Within harmonic transition-state theory on optB88-vdW//rev-vdW-DF2, the reaction MoCp(CO)2(NO)* → MoCp(CO)(NO)* + CO* on Mo(110) (remark: the same calculation in rev-vdW-DF2 missed its lab check on barriers; it probably has a faster way to split) is found to have a log10 of the forward rate constant in s⁻¹ at 200 °C of 7.6, a log10 of the forward rate constant in s⁻¹ at 300 °C of 8.6, a log10 of the forward rate constant in s⁻¹ at 400 °C of 9.3, a lg(k_rev/s⁻¹) at 300 °C, site-normalised, unit coverages of 6.5 and a reactive sticking coefficient at 300 °C (log10) of 0.0.
the elementary step CH3N* + * → CH3* + N* on tetragonal MoSi2(112) with Si termination was studied in harmonic transition-state theory on rev-vdW-DF2 (remark: this method missed its lab check on barriers), where its log10 of the forward rate constant in s⁻¹ at 200 °C equals -6.3, its log10 of the forward rate constant in s⁻¹ at 300 °C equals -2.7 and its log10 of the forward rate constant in s⁻¹ at 400 °C equals -0.1.
surface decomposition of AlClI3* to AlI3* + Cl* on the Al termination of θ-CuAl2(001) was studied in harmonic transition-state theory on optB88-vdW//rev-vdW-DF2 (remark: the same calculation in rev-vdW-DF2 missed its lab check on barriers; an adsorbate has partly split; no saddle was found on the path), where its log10 of the forward rate constant in s⁻¹ at 200 °C equals 13.0, its log10 of the forward rate constant in s⁻¹ at 300 °C equals 13.1 and its log10 of the forward rate constant in s⁻¹ at 400 °C equals 13.1.
Within harmonic transition-state theory on r2SCAN+rVV10//rev-vdW-DF2, the reaction Si(CH3)(OC(CF3)(CHC(CF3)(O)))* → SiOC(CF3)(CHC(CF3)(O))* + CH3* on Cu(111) (remark: the same calculation in rev-vdW-DF2 missed its lab check on barriers) is found to have a log10 of the forward rate constant in s⁻¹ at 200 °C of -5.6, a log10 of the forward rate constant in s⁻¹ at 300 °C of -2.4, a log10 of the forward rate constant in s⁻¹ at 400 °C of -0.1 and a lg(k_rev/s⁻¹) at 300 °C, site-normalised, unit coverages of 8.0.
Within harmonic transition-state theory on r2SCAN+rVV10//rev-vdW-DF2, the dissociation of adsorbed CH3CHCHC into adsorbed CH2CHCHC and adsorbed H on the Ru/Si-terminated (110) surface of CsCl-type RuSi (remark: the same calculation in rev-vdW-DF2 missed its lab check on barriers) is found to have a log10 of the forward rate constant in s⁻¹ at 200 °C of 2.9, a log10 of the forward rate constant in s⁻¹ at 300 °C of 4.7, a log10 of the forward rate constant in s⁻¹ at 400 °C of 5.9 and a lg(k_rev/s⁻¹) at 300 °C, site-normalised, unit coverages of 8.9.
CH3CCH* → CH3CC* + H* on the Si-terminated NbSi2(10-12) surface was studied in harmonic transition-state theory on rev-vdW-DF2 (remark: this method missed its lab check on barriers), where its log10 of the forward rate constant in s⁻¹ at 200 °C equals 2.5, its log10 of the forward rate constant in s⁻¹ at 300 °C equals 4.3, its log10 of the forward rate constant in s⁻¹ at 400 °C equals 5.6, its lg(k_rev/s⁻¹) at 300 °C, site-normalised, unit coverages equals 2.3 and its reactive sticking coefficient at 300 °C (log10) equals 0.0.
Within harmonic transition-state theory on optB88-vdW//rev-vdW-DF2, the surface reaction cyclo[CH(SiI)CHCHCHCH]* → cyclo[CH(Si)CHCHCHCH]* + I* on a C54-TiSi2(111) surface terminated by Si (remark: the same calculation in rev-vdW-DF2 missed its lab check on barriers; no saddle, as the path falls straight to the products) is found to have a log10 of the forward rate constant in s⁻¹ at 200 °C of 7.3, a log10 of the forward rate constant in s⁻¹ at 300 °C of 7.8, a log10 of the forward rate constant in s⁻¹ at 400 °C of 8.2 and a lg(k_rev/s⁻¹) at 300 °C, site-normalised, unit coverages of 8.6.
Within harmonic transition-state theory on optB88-vdW//rev-vdW-DF2, the reaction Zn(C2H5)F* → Zn(C2H5)* + F* on Ru(0001) (remark: the same calculation in rev-vdW-DF2 missed its lab check on barriers) is found to have a log10 of the forward rate constant in s⁻¹ at 200 °C of 12.0, a log10 of the forward rate constant in s⁻¹ at 300 °C of 12.2, a log10 of the forward rate constant in s⁻¹ at 400 °C of 12.3, a lg(k_rev/s⁻¹) at 300 °C, site-normalised, unit coverages of 11.6 and a reactive sticking coefficient at 300 °C (log10) of 0.0.
Within harmonic transition-state theory on rev-vdW-DF2, transfer of one I atom from adsorbed cyclo[C(CH2CH3)(SiI2)CHCHCHCH] to the surface, giving cyclo[C(CH2CH3)(SiI)CHCHCHCH]*, on the silicon-terminated (111) facet of NiSi2 (remark: this method missed its lab check on barriers) is found to have a log10 of the forward rate constant in s⁻¹ at 200 °C of 8.3, a log10 of the forward rate constant in s⁻¹ at 300 °C of 9.1, a log10 of the forward rate constant in s⁻¹ at 400 °C of 9.7 and a lg(k_rev/s⁻¹) at 300 °C, site-normalised, unit coverages of 3.4.
Within harmonic transition-state theory on rev-vdW-DF2, CH2CO* → CHCO* + H* on Ir(111) (remark: this method missed its lab check on barriers) is found to have a log10 of the forward rate constant in s⁻¹ at 200 °C of 10.8, a log10 of the forward rate constant in s⁻¹ at 300 °C of 11.3, a log10 of the forward rate constant in s⁻¹ at 400 °C of 11.7, a lg(k_rev/s⁻¹) at 300 °C, site-normalised, unit coverages of 7.5 and a reactive sticking coefficient at 300 °C (log10) of 0.0.
Within harmonic transition-state theory on RPBE//rev-vdW-DF2, SiICH3* → CH3* + SiI* on Si-terminated tetragonal WSi2(112) (remark: the surface itself rearranges; a much lower path may exist) is found to have a log10 of the forward rate constant in s⁻¹ at 200 °C of -1.0, a log10 of the forward rate constant in s⁻¹ at 300 °C of 1.4, a log10 of the forward rate constant in s⁻¹ at 400 °C of 3.1 and a lg(k_rev/s⁻¹) at 300 °C, site-normalised, unit coverages of -1.5.
Within harmonic transition-state theory on rev-vdW-DF2, SiH2F* → SiH2* + F* on the Si-terminated TaSi2(10-12) surface (remark: this method missed its lab check on barriers; the surface itself rearranges) is found to have a log10 of the forward rate constant in s⁻¹ at 200 °C of 9.9, a log10 of the forward rate constant in s⁻¹ at 300 °C of 10.4, a log10 of the forward rate constant in s⁻¹ at 400 °C of 10.7 and a lg(k_rev/s⁻¹) at 300 °C, site-normalised, unit coverages of 9.3.
the surface reaction Mo(NH3)F5(ads) → Mo(NH3)F4(ads) + F(ads) on the Mo/N-terminated (001) plane of β-Mo2N was studied in harmonic transition-state theory on optB88-vdW//rev-vdW-DF2 (remark: the same calculation in rev-vdW-DF2 missed its lab check on barriers), where its log10 of the forward rate constant in s⁻¹ at 200 °C equals 11.3, its log10 of the forward rate constant in s⁻¹ at 300 °C equals 11.7, its log10 of the forward rate constant in s⁻¹ at 400 °C equals 11.9 and its lg(k_rev/s⁻¹) at 300 °C, site-normalised, unit coverages equals -5.5.
Within harmonic transition-state theory on optB88-vdW//rev-vdW-DF2, the reaction Al(EtCp)(CH3)* → Al(EtCp)* + CH3* on Al/Ir-terminated IrAl(110) (remark: the same calculation in rev-vdW-DF2 missed its lab check on barriers; close to its periodic image, so may depend on the cell's size; a lower path, on which other bonds change too, may exist; a much lower path may exist) is found to have a log10 of the forward rate constant in s⁻¹ at 200 °C of -7.8, a log10 of the forward rate constant in s⁻¹ at 300 °C of -4.4, a log10 of the forward rate constant in s⁻¹ at 400 °C of -2.1 and a lg(k_rev/s⁻¹) at 300 °C, site-normalised, unit coverages of -3.9.
Within harmonic transition-state theory on rev-vdW-DF2, the dissociation of adsorbed CHCNCH into adsorbed CHNCC and H on the Al/Co-terminated CoAl(110) surface (remark: this method missed its lab check on barriers) is found to have a log10 of the forward rate constant in s⁻¹ at 200 °C of 2.8, a log10 of the forward rate constant in s⁻¹ at 300 °C of 4.7, a log10 of the forward rate constant in s⁻¹ at 400 °C of 6.0 and a lg(k_rev/s⁻¹) at 300 °C, site-normalised, unit coverages of 5.9.
the reaction Ti(N(CH3)2)2Cl2* + AlCl3* → Ti(N(CH3)2)2Cl* + AlCl4* on Al-terminated γ-TiAl(110) was studied in harmonic transition-state theory on r2SCAN+rVV10//rev-vdW-DF2 (remark: the same calculation in rev-vdW-DF2 missed its lab check on barriers; the slab's lower magnetic state isn't used; further bonds break past the saddle), where its log10 of the forward rate coefficient in s⁻¹ per surface site at 200 °C, for unit coverages of the reactants equals 1.6, its log10 of the forward rate coefficient in s⁻¹ per surface site at 300 °C, for unit coverages of the reactants equals 3.5, its log10 of the forward rate coefficient in s⁻¹ per surface site at 400 °C, for unit coverages of the reactants equals 4.9 and its lg(k_rev/s⁻¹) at 300 °C, site-normalised, unit coverages equals 6.7.
Within harmonic transition-state theory on optB88-vdW//rev-vdW-DF2, the reaction acac* → CH3C(O)CHC(CH2)O* + H* on Co/Si-terminated CoSi(100) (acac: acetylacetonate) (remark: the same calculation in rev-vdW-DF2 missed its lab check on barriers) is found to have a log10 of the forward rate constant in s⁻¹ at 200 °C of 6.1, a log10 of the forward rate constant in s⁻¹ at 300 °C of 7.2, a log10 of the forward rate constant in s⁻¹ at 400 °C of 8.0 and a lg(k_rev/s⁻¹) at 300 °C, site-normalised, unit coverages of 7.6.
the reaction TiN* → Ti* + N* on N/Ti-terminated TiN(100) was studied in harmonic transition-state theory on optB88-vdW//rev-vdW-DF2 (remark: the same calculation in rev-vdW-DF2 missed its lab check on barriers), where its log10 of the forward rate constant in s⁻¹ at 200 °C equals -21.1, its log10 of the forward rate constant in s⁻¹ at 300 °C equals -15.2, its log10 of the forward rate constant in s⁻¹ at 400 °C equals -11.1 and its lg(k_rev/s⁻¹) at 300 °C, site-normalised, unit coverages equals 11.6.
the reaction CH3NCH2* → CH3NCH* + H* on Si-terminated ZrSi2(021) (axes c < a < b) was studied in harmonic transition-state theory on optB88-vdW//rev-vdW-DF2 (remark: the same calculation in rev-vdW-DF2 missed its lab check on barriers), where its log10 of the forward rate constant in s⁻¹ at 200 °C equals 6.2, its log10 of the forward rate constant in s⁻¹ at 300 °C equals 7.5, its log10 of the forward rate constant in s⁻¹ at 400 °C equals 8.4, its lg(k_rev/s⁻¹) at 300 °C, site-normalised, unit coverages equals 3.0 and its reactive sticking coefficient at 300 °C (log10) equals 0.0.
Within harmonic transition-state theory on optB88-vdW//rev-vdW-DF2, CHCOH* → CHCO* + H* on Co(0001) (remark: the same calculation in rev-vdW-DF2 missed its lab check on barriers) is found to have a log10 of the forward rate constant in s⁻¹ at 200 °C of 4.6, a log10 of the forward rate constant in s⁻¹ at 300 °C of 6.1, a log10 of the forward rate constant in s⁻¹ at 400 °C of 7.2, a lg(k_rev/s⁻¹) at 300 °C, site-normalised, unit coverages of 2.7 and a reactive sticking coefficient at 300 °C (log10) of 0.0.
Within harmonic transition-state theory on r2SCAN+rVV10//rev-vdW-DF2, the elementary step SiClI3* → SiI3* + Cl* on the Si-terminated (011) surface of PtSi (axes b < a < c) (remark: the same calculation in rev-vdW-DF2 missed its lab check on barriers; a pose with a barely broken bond is lower; the path may rise further; it probably has a faster way to split; only an estimate, as no saddle converged) is found to have a log10 of the forward rate constant in s⁻¹ at 200 °C of 12.5, a log10 of the forward rate constant in s⁻¹ at 300 °C of 12.6, a log10 of the forward rate constant in s⁻¹ at 400 °C of 12.6 and a lg(k_rev/s⁻¹) at 300 °C, site-normalised, unit coverages of -3.7.
the reaction OSiO* → SiO* + O* on Al-terminated Al3Ta(110) was studied in harmonic transition-state theory on RPBE//rev-vdW-DF2 (remark: the surface itself rearranges; only an estimate, as no saddle converged), where its log10 of the forward rate constant in s⁻¹ at 200 °C equals 4.7, its log10 of the forward rate constant in s⁻¹ at 300 °C equals 6.3, its log10 of the forward rate constant in s⁻¹ at 400 °C equals 7.4 and its lg(k_rev/s⁻¹) at 300 °C, site-normalised, unit coverages equals 13.1.
N(CH3)2* → CH3NCH2* + H* on the N-terminated ε-TaN(10-11) surface was studied in harmonic transition-state theory on r2SCAN+rVV10//rev-vdW-DF2 (remark: the same calculation in rev-vdW-DF2 missed its lab check on barriers), where its log10 of the forward rate constant in s⁻¹ at 200 °C equals 3.2, its log10 of the forward rate constant in s⁻¹ at 300 °C equals 4.8, its log10 of the forward rate constant in s⁻¹ at 400 °C equals 6.0 and its lg(k_rev/s⁻¹) at 300 °C, site-normalised, unit coverages equals -6.4.
Within harmonic transition-state theory on RPBE//rev-vdW-DF2, AlH(CH3)* → Al(CH3)* + H* on the Al-terminated RuAl(100) surface is found to have a log10 of the forward rate constant in s⁻¹ at 200 °C of 2.3, a log10 of the forward rate constant in s⁻¹ at 300 °C of 4.1, a log10 of the forward rate constant in s⁻¹ at 400 °C of 5.4 and a lg(k_rev/s⁻¹) at 300 °C, site-normalised, unit coverages of 9.8.